{"formula": "surface reaction CH2NC(ads) + O(ads) → CHNC(ads) + OH(ads) on Mo(111)", "xc": "harmonic transition-state theory on r²SCAN+rVV10//rev-vdW-DF2", "remark": "the same calculation in rev-vdW-DF2 missed its lab check on barriers", "log10 of the forward reaction rate per site in s⁻¹ at unit coverages and 200 °C": 2.4, "log10 of the forward reaction rate per site in s⁻¹ at unit coverages and 300 °C": 4.2, "log10 of the forward reaction rate per site in s⁻¹ at unit coverages and 400 °C": 5.5, "log₁₀(k_−1/s⁻¹), reverse step, per site with θ = 1 for each reacting adsorbate, T = 300 °C": 6.1}
{"formula": "CHCHCCHCHO(a) → CCHCCHCHO(a) + H(a) on the Ru(0001) facet", "xc": "harmonic transition-state theory on RPBE//rev-vdW-DF2", "log10 k_fwd (s⁻¹) at 200 °C": 9.8, "log10 k_fwd (s⁻¹) at 300 °C": 10.5, "log10 k_fwd (s⁻¹) at 400 °C": 11.0, "log₁₀(k_−1/s⁻¹), reverse step, per site with θ = 1 for each reacting adsorbate, T = 300 °C": 8.0}